DFT results

Within r²SCAN, Pt$_{2}$RhMg$_{3}$ (P$\bar{3}$m1) is found to have an a-axis lattice constant of 4.404 Å and a c-axis length of 10.78 Å. Within LDA, Ag$_{3}$Ni$_{4}$Co (Cmmm) is found to have an average DOS within approximately ±0.4 eV of the Fermi level of 1.206 states/eV per atom, a spin polarization ratio near the Fermi energy of -61.27 %, a largest on-site spin moment of 1.782 μB, a magneto-crystalline anisotropy energy per atom (positive values indicate an easy axis) of 0.012 meV/atom, a MAE density (easy axis if positive) of 0.157 MJ/m³ and a local orbital moment on the most magnetic species of 0.108 μB. The (100) surface of In2Al3Sb5 (I-4m2) (8.9 Å film) was studied in HISS (remark: doubtful: it includes the strain energy of another functional's geometry), where its surface energy σ equals 0.6 J/m². A (110) slab of AuZr$_{3}$C (Cmcm) (t$_{film}$ = 6.5 Å) was studied in HSE06, where its theoretical band gap E$_{g}$ equals 0.0 eV.